First-principles data

compound & symmetry & system & method & result \\
\hline
tetragonal In$_{3}$MgSr & I-4m2 & - & r2SCAN & plasma energy 4.3 eV; root mean square Fermi speed 0.92 ×10⁶ m/s; states of both spins at Fermi level 0.23 per eV per atom; electron phonon coupling lambda 0.30; transport electron phonon coupling 0.30; phonon energy below which half of the transport coupling lies 7.2 meV \\
monoclinic Cd$_{2}$P$_{3}$SbSn$_{2}$ & C2 & - & HSE06+SOC & undoped conductivity over relaxation time (600 K) 0.0013 ×10¹⁸ per Ω m s; undoped conductivity over relaxation time (900 K) 0.033 ×10¹⁸ per Ω m s \\
monoclinic thulium pyrosilicate & C2/m & - & r2SCAN & mean on site force constant (Tm) 270 N/m; mean on site force constant (Si) 725 N/m; mean on site force constant (O) 310 N/m \\
monoclinic CaO$_{12}$Sr$_{3}$Ti$_{4}$ & C2 & CB electrons & HSE06+SOC & highest power factor over relaxation time (300 K) 27 ×10¹⁰ W/(m K² s); highest power factor over relaxation time (600 K) 66 ×10¹⁰ W/(m K² s); highest power factor over relaxation time (900 K) 95 ×10¹⁰ W/(m K² s) \\